DFT results

| Formula | Space group | Functional | Remark | Result |
|---|---|---|---|---|
| film of ReSi on Si(111), with La segregated at the interface | - | DFT-r2SCAN | - | interface energy E_int 0.38 J/m^2 |
| Mo5Si3 on AlN(10-10) | - | r2SCAN with HSE06 band edges | this method failed its lab check | Schottky barrier Φn 2.44 eV; Schottky barrier Φp 3.16 eV |
| film of Hf on InP(100) | - | DFT-r2SCAN | - | interface energy E_int -1.25 J/m^2 |
| Sr3P4(010) covered by Nb3Te(100) | - | r2SCAN+rVV10 | this method failed a lab check: work of separation | work per unit area to separate the interface into two free surfaces 2.11 J/m^2 |
| a-Ga0.7La0.3O1.29N0.14/GaN | - | r2SCAN with hybrid band edges | a learned potential made the glass | hole barrier from the semiconductor into the insulator 0.641 eV |
| P63/mmc V2AlC(0001) on R3c BiAlO3(11-20) | - | r2SCAN+rVV10 with HSE06 band edges | this method failed a lab check: a barrier's change between two metals on one substrate | Schottky barrier Φp 2.69 eV |
| IrTi–a-Al2O3 interface | - | DFT-r2SCAN | a learned potential made the glass; this method failed a lab check: effective work function on HfO₂ | effective work function 4.021 eV |
| TaPt3 on GaN(10-10) | - | r2SCAN with HSE06 band edges | this method failed its lab check | Schottky barrier Φn 0.95 eV; Schottky barrier Φp 2.20 eV |
| silver indium sulfide | I-42d | DFT-r2SCAN | a coarse k-mesh leaves it low | clamped-ion permittivity 6.4 |
| film of ScIr on AlGaN2(0001) | - | r2SCAN with HSE06 band edges | this method failed its lab check | Schottky barrier Φn 1.66 eV; Schottky barrier Φp 2.53 eV |
| hexagonal MoS2(0001) grown on BiOF(001) | - | r2SCAN+rVV10 with HSE06 band edges | - | hole barrier from the film into the substrate 1.78 eV |
| Sb(01-12)/single-layer PdSe2 contact | - | r2SCAN+rVV10 with HSE06 band edges | this method failed a lab check: a barrier's change between two contacts, against spectra | Schottky barrier Φn 0.752 eV; Schottky barrier Φp 1.493 eV |